Computed values

1. ordered In₀.₇₅Al₀.₂₅N (P4̄3m), -1% biaxial strain in the (001) plane: HSE06 hybrid DFT calculated lowest direct band-gap energy E_dir 1.576 eV
2. Mg-Au-Zn compound MgAuZn (Pm): PET-MAD-S 1.6 (machine-learned potential) (remark: without LO-TO splitting) ω_max(Γ) 284 1/cm